Calculated properties

regular lanthanum-oxygen bond near the interface of amorphous La2O3 on amorphous SiO2, 0.1 Å into the amorphous SiO2 from interface 1, total charge 0, reaction: La-O + H2O → La-OH + H-O
functional: HSE
remark: one path at one site in one model; the bonds that change differ from those named; not checked against measurements
forward activation energy: 2.78 eV
backward barrier: 0.21 eV
ΔE_rxn: 2.57 eV

α-cristobalite SiO2(101) with single silanols (one OH per surface Si) at 4.9 per nm², reaction O-Ni(iPr-amd)* + H2S → O-Ni(SH)* + HiPr-amd (co-reactant's ligand exchange; following O-H* + Ni(iPr-amd)2 → O-Ni(iPr-amd)* + HiPr-amd; the grafted Ni is bonded to one O and one OH of the surface; iPr-amd = N,N'-diisopropylacetamidinato), 1.63 nm² cell
functional: transition-state theory on rev-vdW-DF2//r2SCAN+rVV10
remark: r2SCAN+rVV10 missed its lab check on barriers; a lower path may exist; a spin crossing wasn't calculated; the products lie above the transition state; the reference surface isn't in its lowest form; the reference surface relaxed to a lower form
log rate (base 10, s⁻¹ per free site) with the gas at 1 Torr as the initial state, at 100 °C: -1.2
log rate (base 10, s⁻¹ per free site) with the gas at 1 Torr as the initial state, at 200 °C: -0.7
log rate (base 10, s⁻¹ per free site) with the gas at 1 Torr as the initial state, at 300 °C: -0.3
log rate (base 10, s⁻¹ per free site) with the gas at 1 Torr as the initial state, at 400 °C: -0.1
log10 k (s⁻¹) for barrier crossing from the adsorbed state, 100 °C: 1.4
log10 k (s⁻¹) for barrier crossing from the adsorbed state, 200 °C: 3.7

MgZnO2 (Pmc21) with Ce on 6.25% of the Zn sites (1.3×10²¹ cm⁻³), ordered alloy, periodic array of neutral dopants, at the undoped r2SCAN lattice, no spin-orbit coupling
functional: TASK on r2SCAN geometries
remark: not checked against measurements
magnetic moment per dopant atom: 1.03 μ_B
local spin moment m_Ce: 0.97 μ_B
spin magnetic moment on the atoms coordinating Ce: -0.05 μ_B

wurtzite AlN, N-site vacancy neighboring an Al-site vacancy, net spin 1 μB at charge +1 and 0 μB at charge 0, in a metastable form at charge 0
functional: r²SCAN
remark: such barriers missed their lab check, and real ones can be far lower
ΔEb for h⁺ capture (Marcus), initial charge state 0: 0.19 eV

hydroxylated anatase TiO2(001) at a terminal OH coverage of 4.7 nm⁻², C atom (bonded to 2 H and 2 C; one of 2 alike) of intact adsorbed butanal, coverage 0.78 per nm²
functional: r2SCAN ΔSCF on r2SCAN+rVV10 geometries
remark: not checked against measurements; the real surface's full reconstruction is left out; at best metastable, as a reacted form is lower; a bond of the surface opens
core-level C 1s binding-energy shift (relative to C bonded to 2 H and 2 C in gaseous butanal, a mean over 2 such atoms): -0.40 eV
initial-state part of the C 1s shift (relative to C bonded to 2 H and 2 C in gaseous butanal, a mean over 2 such atoms): 0.82 eV
final-state (screening) part of the C 1s shift (relative to C bonded to 2 H and 2 C in gaseous butanal, a mean over 2 such atoms): -1.22 eV

4H-SiC, C-site vacancy neighboring a vanadium substitutional on Si, on the hexagonal site of C and the hexagonal site of Si, net spin 2 μB at charge +1 and 1 μB at charge 0
functional: DD-r2SCAN
remark: the spin is unsure; the carrier changes its orbital on the way; from an extrapolated curve; such barriers missed their lab check, and real ones can be far lower
Eb,n (classical, CC diagram, q = +1 before capture): 0.94 eV

beta-Si3N4 in P63/m, hexagonal, C substitutional on Si, net spin 1 μB at charge -1 and 0 μB at charge -2
functional: r2SCAN + one-dimensional multiphonon theory with HSE06 coupling
remark: one charge is never the lowest (negative U); such values missed their lab check badly, and real capture can be far faster
direct NMP electron capture cross section, 300 K, charge state -1: 1.2e-16 cm²

Ir(acac)(CO)2 adsorbed on Ir(211) precovered with 2.2 B per nm², 1.82 nm² cell, acac: acetylacetonate
functional: optB88-vdW//rev-vdW-DF2
remark: the same calculation in rev-vdW-DF2 missed its lab check on clean surfaces; it binds differently on the clean surface
E_ads − E_ads(clean surface), positive if weaker: 0.70 eV

non-crystalline In-Ga oxide of metal composition In:Ga = 1:2, O atom (neighbours In at 2.08 Å (which has 5 O), In at 2.09 Å (5 O), In at 2.15 Å (5 O)), defect-free, quenched sample 3, 1 eV broadening, energy scale calibrated to ZnO's measured peak
functional: r2SCAN with half a core hole
remark: such values missed their lab check; a learned potential made the glass
X-ray absorption onset E_onset at the O K edge (0.25 Mb criterion): 531.11 eV
spectral centroid Ec of the oxygen K-edge absorption in the range 528 to 548 eV: 538.37 eV
O K-edge XANES peak energy (peak 1 of 5): 533.0 eV
E_peak (O K-edge XAS, 2nd of 5 peaks): 535.7 eV
position of the 3rd of 5 oxygen K-edge X-ray absorption peaks: 538.3 eV
O K-edge XAS peak position (4th of 5 peaks): 540.6 eV

monoclinic HfO2, Sr substitutional on Hf neighboring a S substitutional on O, in its lowest form at each charge
functional: HSE
remark: its two charges lie on unlike sites or axes; not checked against measurements
transition level ε(2+/0) measured from the VBM: 2.10 eV
pressure coefficient of the energy separation from the VBM up to the (+2/0) level: -9 meV/GPa
∂(E_CBM − ε(+2/0))/∂P: 10 meV/GPa

HfZrO4 in Pc, Al on Zr's site next to C on O's site, polar orthorhombic phase, Hf and Zr in alternate (001) planes, charge 0, spin 1/2, on the O site with 1 Hf and 2 Zr at a mean 2.11 Å, about C1 symmetry, nucleus: O with 1 Zr at 2.03 Å and 2 Hf at 2.04 to 2.12 Å, 3.07 Å from the atom with the most spin
functional: r2SCAN on HSE06 geometries
remark: the sign means little, as η is near 1
¹⁷O quadrupole coupling constant: -0.68 MHz

gas-phase reaction YCl3 + H2O2 → Y(OOH)Cl2 + HCl
functional: CCSD(T)//ωB97X-D3(BJ)
remark: the same calculation in ωB97M-V missed its lab check on transition metals' reaction enthalpies
reaction enthalpy ΔHr (298 K): -3.6 kJ/mol